DFT results

[DFT-PBEsol] SnZn3TeSe3 (Pm): shear modulus (Hill average) = 11.14 GPa, Young's modulus (Hill average) = 30.81 GPa, Poisson's ratio (Hill average) = 0.382, longitudinal speed of sound in a polycrystal = 3.265 km/s, transverse speed of sound in a polycrystal = 1.425 km/s
[PET-OMAD-S+D3(BJ) (machine-learned potential)] Sb4S5 (P21): shear modulus (Hill average) = 14.02 GPa, Young's modulus (Hill average) = 35.17 GPa, Poisson's ratio (Hill average) = 0.255
[SevenNet-0 (machine-learned potential)] magnesium mercury oxide (Mg4HgO5) (I4/m, No. 87): shear modulus (Hill average) = 65.03 GPa, Young's modulus (Hill average) = 170.5 GPa, elastic constant C11 = 208.4 GPa, elastic constant C12 = 101.6 GPa, elastic constant C13 = 126.1 GPa, elastic constant C33 = 240.5 GPa
[MACE-MPA-0 (machine-learned potential)] copper mercury indium telluride (CuHg2InTe4) (Cm, No. 8): shear modulus (Hill average) = 14.32 GPa, Young's modulus (Hill average) = 38.02 GPa, Poisson's ratio (Hill average) = 0.327, longitudinal speed of sound in a polycrystal = 2.898 km/s, transverse speed of sound in a polycrystal = 1.469 km/s, elastic Debye temperature = 151.2 K
[DFT-r2SCAN] tantalum diarsenide (TaAs2) (C2/m, No. 12): shear modulus (Hill average) = 104.5 GPa, Young's modulus (Hill average) = 252.4 GPa, Poisson's ratio (Hill average) = 0.208, longitudinal speed of sound in a polycrystal = 5.290 km/s, transverse speed of sound in a polycrystal = 3.213 km/s, elastic Debye temperature = 402.6 K
[PET-OMat-S (machine-learned potential)] copper chromium aluminum oxide (Cu2CrAlO4) (C2/m, No. 12): shear modulus (Hill average) = 64.03 GPa, Young's modulus (Hill average) = 169.6 GPa, highest zone-centre vibration of the computed cell = 746.5 cm⁻¹, Poisson's ratio (Hill average) = 0.325, longitudinal speed of sound in a polycrystal = 6.903 km/s, transverse speed of sound in a polycrystal = 3.517 km/s
[vdW-DF3-opt1] intermetallic LaCu4In (F-43m, No. 216): shear modulus (Hill average) = 40.02 GPa, Young's modulus (Hill average) = 106.6 GPa, elastic constant C11 = 146.3 GPa, elastic constant C12 = 85.33 GPa, elastic constant C44 = 48.00 GPa, Poisson's ratio (Hill average) = 0.332
[rVV10] HfSn2S2Se4 (P3m1, No. 156): shear modulus (Hill average) = 19.08 GPa, Young's modulus (Hill average) = 48.47 GPa, elastic constant C11 = 106.8 GPa, elastic constant C12 = 27.82 GPa, elastic constant C13 = 15.06 GPa
[SevenNet-0 (machine-learned potential)] scandium titanium phosphide (ScTiP2) (P4/mmm, No. 123): shear modulus (Hill average) = 48.82 GPa, Young's modulus (Hill average) = 128.6 GPa, elastic constant C11 = 190.7 GPa, elastic constant C12 = 134.1 GPa, elastic constant C13 = 46.94 GPa, elastic constant C33 = 225.0 GPa
[PET-OMAD-S (machine-learned potential)] intermetallic BaSrPd2Al4 (Amm2, No. 38): shear modulus (Hill average) = 30.40 GPa, Young's modulus (Hill average) = 77.04 GPa, Poisson's ratio (Hill average) = 0.267, longitudinal speed of sound in a polycrystal = 4.391 km/s, transverse speed of sound in a polycrystal = 2.475 km/s, elastic Debye temperature = 288.9 K
[DFT-PBEsol] SnPbBa2Se3S (Pm, No. 6): shear modulus (Hill average) = 20.47 GPa, Young's modulus (Hill average) = 52.79 GPa, Poisson's ratio (Hill average) = 0.289, longitudinal speed of sound in a polycrystal = 3.426 km/s, transverse speed of sound in a polycrystal = 1.865 km/s
[DFT-PBEsol] barium calcium oxide (Ba2CaO3) (Immm, No. 71): shear modulus (Hill average) = 42.70 GPa, Young's modulus (Hill average) = 109.2 GPa, Poisson's ratio (Hill average) = 0.278, longitudinal speed of sound in a polycrystal = 5.021 km/s, transverse speed of sound in a polycrystal = 2.784 km/s
[DFT-r2SCAN] IrBiS (P213): shear modulus (Hill average) = 81.82 GPa, Young's modulus (Hill average) = 204.9 GPa, elastic constant C11 = 273.2 GPa, elastic constant C12 = 69.81 GPa, elastic constant C44 = 70.71 GPa
[DFT-PBEsol] Cd4N2BrI (R-3m, No. 166): shear modulus (Hill average) = 23.06 GPa, Young's modulus (Hill average) = 62.77 GPa, elastic constant C11 = 130.3 GPa, elastic constant C12 = 57.69 GPa, elastic constant C13 = 48.95 GPa, elastic constant C33 = 108.8 GPa
[MACE-MPA-0 (machine-learned potential)] Ir2SbAsSe2 (P21, No. 4): shear modulus (Hill average) = 81.38 GPa, Young's modulus (Hill average) = 207.2 GPa, highest zone-centre vibration of the computed cell = 245.9 cm⁻¹, energy of mixing from IrSbSe and IrAsSe in the P213 structure = 32.73 meV/atom, Poisson's ratio (Hill average) = 0.273, longitudinal speed of sound in a polycrystal = 4.956 km/s
[MACE-MPA-0 (machine-learned potential)] intermetallic Pd2Pt2Al (C2/m, No. 12): shear modulus (Hill average) = 43.75 GPa, Young's modulus (Hill average) = 121.9 GPa, Poisson's ratio (Hill average) = 0.393, longitudinal speed of sound in a polycrystal = 4.237 km/s, transverse speed of sound in a polycrystal = 1.777 km/s, elastic Debye temperature = 242.1 K
[DFT-HSE06] CoBiSe (Pmn21): shear modulus (Hill average) = 68.65 GPa, Young's modulus (Hill average) = 166.8 GPa, Poisson's ratio (Hill average) = 0.215, longitudinal speed of sound in a polycrystal = 4.396 km/s, transverse speed of sound in a polycrystal = 2.649 km/s, elastic Debye temperature = 323.3 K
[DFT-PBEsol] aluminum gallium nitride (Al3GaN4) (Cm, No. 8): shear modulus (Hill average) = 116.0 GPa, Young's modulus (Hill average) = 291.5 GPa, highest zone-centre vibration of the computed cell = 711.0 cm⁻¹, energy of mixing from AlN and GaN in the P63mc structure = 4.904 meV/atom, Poisson's ratio (Hill average) = 0.256, Vickers hardness (empirical estimate) = 17.52 GPa
[MACE-MPA-0 (machine-learned potential)] manganese iron nitride (Mn5Fe3N2) (I4/mmm, No. 139): shear modulus (Hill average) = 88.76 GPa, Young's modulus (Hill average) = 223.8 GPa, highest zone-centre vibration of the computed cell = 604.3 cm⁻¹, energy of mixing from Mn4N and Fe4N in the Pm-3m structure = 17.39 meV/atom, Poisson's ratio (Hill average) = 0.260, longitudinal speed of sound in a polycrystal = 6.031 km/s
[PET-MAD-S 1.6 (machine-learned potential)] beryllium mercury zinc telluride (BeHg2Zn2Te5) (R3m, No. 160): shear modulus (Hill average) = 19.57 GPa, Young's modulus (Hill average) = 51.16 GPa, elastic constant C11 = 69.88 GPa, elastic constant C12 = 28.92 GPa, elastic constant C13 = 28.41 GPa, elastic constant C33 = 89.56 GPa
[PET-MAD-S 1.6 (machine-learned potential)] magnesium platinum germanide (Mg3Pt3Ge) (R-3m, No. 166): shear modulus (Hill average) = 22.63 GPa, Young's modulus (Hill average) = 63.51 GPa, elastic constant C11 = 173.3 GPa, elastic constant C12 = 102.1 GPa, elastic constant C13 = 64.61 GPa, elastic constant C33 = 180.2 GPa
[SevenNet-l3i5 (machine-learned potential)] intermetallic RuNi2Al3 (P-3m1, No. 164): shear modulus (Hill average) = 48.91 GPa, Young's modulus (Hill average) = 134.5 GPa, elastic constant C11 = 255.6 GPa, elastic constant C12 = 147.0 GPa, elastic constant C13 = 136.3 GPa, elastic constant C33 = 267.1 GPa
[PET-OMat-S (machine-learned potential)] magnesium cadmium zinc selenide (MgCd2ZnSe4) (P-42m, No. 111): shear modulus (Hill average) = 18.48 GPa, Young's modulus (Hill average) = 48.98 GPa, elastic constant C11 = 62.27 GPa, elastic constant C12 = 38.70 GPa, elastic constant C13 = 39.31 GPa, elastic constant C33 = 60.90 GPa
[PET-MAD-S 1.6 (machine-learned potential)] Na2HPS4 (P1): shear modulus (Hill average) = 6.77 GPa, Young's modulus (Hill average) = 17.60 GPa, Poisson's ratio (Hill average) = 0.300, longitudinal speed of sound in a polycrystal = 3.567 km/s, transverse speed of sound in a polycrystal = 1.908 km/s, elastic Debye temperature = 223.0 K
[GFN1-xTB (tight binding)] PbSi4C5 (I-4m2, No. 119): shear modulus (Hill average) = 115.9 GPa, Young's modulus (Hill average) = 286.9 GPa, elastic constant C11 = 375.9 GPa, elastic constant C12 = 51.54 GPa, elastic constant C13 = 126.4 GPa
[DFT-r2SCAN] MgRuGe2O6 (C2/m): shear modulus (Hill average) = 63.92 GPa, Young's modulus (Hill average) = 161.9 GPa, Poisson's ratio (Hill average) = 0.266, longitudinal speed of sound in a polycrystal = 6.007 km/s, transverse speed of sound in a polycrystal = 3.390 km/s
[PET-OMAD-S (machine-learned potential)] intermetallic PdInSn (F-43m, No. 216): shear modulus (Hill average) = 25.25 GPa, Young's modulus (Hill average) = 68.85 GPa, elastic constant C11 = 117.2 GPa, elastic constant C12 = 67.67 GPa, elastic constant C44 = 25.56 GPa, Poisson's ratio (Hill average) = 0.364
[DFT-PBEsol] Ca3BPO3 (P63/mmc): shear modulus (Hill average) = 46.55 GPa, Young's modulus (Hill average) = 114.3 GPa, elastic constant C11 = 165.7 GPa, elastic constant C12 = 45.85 GPa, elastic constant C13 = 31.79 GPa
[PET-OMat-S (machine-learned potential)] Cd3Co2FeRh3Sc3 (Imm2, No. 44): shear modulus (Hill average) = 35.41 GPa, Young's modulus (Hill average) = 96.77 GPa, highest zone-centre vibration of the computed cell = 221.6 cm⁻¹, energy of mixing from ScRhFeCd and ScRhCoCd in the F-43m structure = -0.984 meV/atom, Poisson's ratio (Hill average) = 0.366, longitudinal speed of sound in a polycrystal = 4.545 km/s
[DFT-PBEsol] HgAsP (P3m1, No. 156): shear modulus (Hill average) = 9.53 GPa, Young's modulus (Hill average) = 24.59 GPa, elastic constant C11 = 90.81 GPa, elastic constant C12 = 21.14 GPa, elastic constant C13 = 15.26 GPa, elastic constant C33 = 8.00 GPa
[PET-OMAD-S (machine-learned potential)] scandium tin telluride (Sc3SnTe2) (Immm, No. 71): shear modulus (Hill average) = 39.75 GPa, Young's modulus (Hill average) = 99.67 GPa, Poisson's ratio (Hill average) = 0.254, longitudinal speed of sound in a polycrystal = 4.583 km/s, transverse speed of sound in a polycrystal = 2.632 km/s, elastic Debye temperature = 299.5 K
[DFT-PBEsol] Rb3K2AgBi2 (R-3m): shear modulus (Hill average) = 6.41 GPa, Young's modulus (Hill average) = 16.71 GPa, elastic constant C11 = 27.84 GPa, elastic constant C12 = 10.56 GPa, elastic constant C13 = 3.85 GPa, elastic constant C33 = 34.74 GPa